Computed values

Calculations on Mg-Hf co-doped h-BN-like GaN (25% Mg, 25% Hf of cation sites), constrained to be planar (fully relaxed Ga24Mg12Hf12N48 supercell, one special quasi-random structure) with r²SCAN+rVV10 yield an ECN of N of 4.2 and an average bond length of N of 2.055 Å.
With r²SCAN+rVV10, we obtain for Al0.67Sc0.33N with 2.08% cation-site Gd doping in the layered-hexagonal (h-BN-type) phase, layers held planar (fully relaxed Al31Sc16GdN48 supercell, one special quasi-random structure) an ECN of N of 4.5 and an average bond length of N of 2.021 Å.
Calculations on lanthanum-doped wurtzite Al0.75Sc0.25N (16.7% of cation sites) ((0001) thin film under +3% biaxial strain, one quasirandom Al28Sc12La8N48 supercell) with r²SCAN+rVV10 yield an ECN of N of 3.4 and an average bond length of N of 1.988 Å.
With r²SCAN+rVV10, we obtain for lanthanum-doped wurtzite Al0.67Sc0.33N (16.7% of cation sites) ((0001) thin film under 0% biaxial strain, one quasirandom Al24Sc16La8N48 supercell) an ECN of N of 3.4 and an average bond length of N of 1.990 Å.
With r²SCAN+rVV10, we obtain for zinc- and zirconium-codoped wurtzite AlN, with 8.33% and 8.33% of cation sites occupied, respectively ((0001) thin film under -1% biaxial strain, one quasirandom Al40Zn4Zr4N48 supercell) an ECN of N of 3.9 and an average bond length of N of 1.904 Å.
With r²SCAN+rVV10, we obtain for Li+Nb co-substituted rocksalt GaN (cation-site fractions: 8.33% Li, 8.33% Nb) (fully relaxed Ga40Li4Nb4N48 supercell, one special quasi-random structure) an ECN of N of 5.8 and an average bond length of N of 2.108 Å.
Calculations on wurtzite AlN with B on 12.5% of the cation sites and Y on 12.5% of the cation sites (stress-free, one quasi-random Al36B6Y6N48 cell) with r²SCAN+rVV10 yield an ECN of N of 3.0 and an average bond length of N of 1.796 Å.
With r²SCAN+rVV10, we obtain for ZB AlN containing 4.17% lithium and 8.33% titanium (cation basis) (fully relaxed Al42Ti4Li2N48 supercell, one special quasi-random structure) an ECN of N of 3.9 and an average bond length of N of 1.896 Å.
With r²SCAN+rVV10, we obtain for layered hexagonal (held flat) Al0.83Sc0.17N with Gd on 2.08% of the cation sites (stress-free, one quasi-random Al39Sc8GdN48 cell) an ECN of N of 4.6 and an average bond length of N of 1.985 Å.
Calculations on calcium- and titanium-codoped wurtzite GaN, with 12.5% and 12.5% of cation sites occupied, respectively (fully relaxed Ga36Ca6Ti6N48 supercell, one special quasi-random structure) with r²SCAN+rVV10 yield an ECN of N of 3.7 and an average bond length of N of 1.958 Å.
Calculations on calcium- and germanium-codoped wurtzite GaN, with 8.33% and 8.33% of cation sites occupied, respectively (fully relaxed Ga40Ca4Ge4N48 supercell, one special quasi-random structure) with r²SCAN+rVV10 yield an ECN of N of 3.8 and an average bond length of N of 1.947 Å.
Calculations on zinc-blende Al0.67Sc0.33N co-doped with 2.08% Be on the cation sublattice and 2.08% O on the anion sublattice (fully relaxed Al31Sc16BeN47O supercell, one special quasi-random structure) with r²SCAN+rVV10 yield an ECN of N of 3.8, an average bond length of N of 1.942 Å, an ECN of O of 2.7 and an average bond length of O of 1.870 Å.
Calculations on N-doped m-Hf0.5Zr0.5O2 (P21/c), 3.12% of anion sites substituted, with 1.56% compensating O vacancies (+2% biaxial strain relative to the polar phase's (001) plane, lowest-energy orientation for this phase, one Hf16Zr16O61N2 SQS cell) with r²SCAN+rVV10 yield an ECN of N of 3.8 and an average bond length of N of 2.134 Å.
With r²SCAN+rVV10, we obtain for ZB GaN containing 25% calcium and 25% silicon (cation basis) (fully relaxed Ga24Ca12Si12N48 supercell, one special quasi-random structure) an ECN of N of 3.0 and an average bond length of N of 1.882 Å.
Calculations on Mg+Hf co-substituted rocksalt GaN (cation-site fractions: 16.7% Mg, 16.7% Hf) (fully relaxed Ga32Mg8Hf8N48 supercell, one special quasi-random structure) with r²SCAN+rVV10 yield an ECN of N of 5.9 and an average bond length of N of 2.144 Å.